Computed values

1. 4H-carborundum, titanium substitutional on silicon complexed with a chlorine substitutional on carbon, 4H polytype, charge +2, spin 1/2, on the quasi-cubic site of C and the quasi-cubic site of Si, about Cs symmetry, nucleus: Ti with 4 C at 1.96 to 2.34 Å, 1 Cl at 2.42 Å and 1 Si at 2.62 Å, part of the defect and with the most spin: DFT-HSE06 (remark: transition-metal guests' couplings missed their lab check; the orbital term is left out, and may be large) A$_{dip}$(⁴⁷Ti) (A∥ = A$_{iso}$ + 2A_dip) 12.2 MHz
2. ZB gallium monoarsenide, titanium substitutional on gallium, charge 0, spin 1/2, about D2d symmetry, nucleus: Ti with 4 As at 2.51 to 2.52 Å, part of the defect and with the most spin: DFT-HSE06 (remark: transition-metal guests' couplings missed their lab check; the orbital term is left out, and may be large) A$_{dip}$(⁴⁷Ti) (A∥ = A$_{iso}$ + 2A_dip) 14.3 MHz
3. monoclinic hafnium(IV) oxide in No. 14, titanium substitutional on hafnium complexed with a tin substitutional on hafnium, charge +1, spin 1/2, about C1 symmetry, nucleus: Ti with 7 O at 1.89 to 2.24 Å, part of the defect, 2.06 Å from the atom with the most spin: r2SCAN on HSE06 geometries (remark: transition-metal guests' couplings missed their lab check; the orbital term is left out, and may be large; in a test radical the isotropic part was over 25% off the all-electron value) A$_{dip}$(⁴⁷Ti) (A∥ = A$_{iso}$ + 2A_dip) -0.26 MHz
4. 2H-aluminium nitride, zirconium substitutional on aluminum complexed with a titanium substitutional on aluminum, charge +1, spin 1/2, about Cs symmetry, nucleus: Ti with 4 N at 1.94 to 2.07 Å, part of the defect and with the most spin: PBEsol on HSE06 geometries (remark: transition-metal guests' couplings missed their lab check; the orbital term is left out, and may be large) A$_{dip}$(⁴⁷Ti) (A∥ = A$_{iso}$ + 2A_dip) 11.3 MHz
5. rock-salt magnesium monoxide, missing oxygen atom complexed with a titanium substitutional on magnesium, charge +1, spin 1/2, about C2v symmetry, nucleus: Ti with 5 O at 2.01 to 2.13 Å, part of the defect and with the most spin: r2SCAN on HSE06 geometries (remark: transition-metal guests' couplings missed their lab check; the orbital term is left out, and may be large; in a test radical the isotropic part was over 25% off the all-electron value) A$_{dip}$(⁴⁷Ti) (A∥ = A$_{iso}$ + 2A_dip) 15.2 MHz
6. rutile titanium(IV) oxide in No. 136, fluorine substitutional on oxygen complexed with an aluminum substitutional on titanium, charge -1, spin 1/2, about C1 symmetry, nucleus: Ti with 6 O at 1.88 to 2.06 Å, 2.89 Å from the atom with the most spin: DFT-HSE06 (remark: hardly checked against measurements for such a metal; the orbital term is left out, and may be large) A$_{dip}$(⁴⁷Ti) (A∥ = A$_{iso}$ + 2A_dip) 0.91 MHz
7. ordered Hf$_{0.5}$Zr$_{0.5}$O$_{2}$ in No. 7, hydrogen interstitial complexed with a titanium substitutional on hafnium, polar orthorhombic phase, Hf and Zr in alternate (001) planes, charge -2, spin 1/2, about C1 symmetry, nucleus: Ti with 7 O at 2.05 to 2.51 Å, part of the defect and with the most spin: r2SCAN on HSE06 geometries (remark: transition-metal guests' couplings missed their lab check; the orbital term is left out, and may be large; in a test radical the isotropic part was over 25% off the all-electron value) A$_{dip}$(⁴⁷Ti) (A∥ = A$_{iso}$ + 2A_dip) 16.1 MHz
8. zircon-type hafnium(IV) silicate, missing oxygen atom complexed with a titanium substitutional on hafnium, charge -1, spin 1/2, about Cs symmetry, nucleus: Ti with 7 O at 2.11 to 2.27 Å, part of the defect and with the most spin: PBEsol on HSE06 geometries (remark: transition-metal guests' couplings missed their lab check; the orbital term is left out, and may be large) A$_{dip}$(⁴⁷Ti) (A∥ = A$_{iso}$ + 2A_dip) 16.8 MHz